First-principles data

CaFeSbO<sub>5</sub>(11-2) surface in C2/c, No. 15 / r²SCAN+U (remark: may be polar) / γ<sub>surf</sub> 1.26 J m-2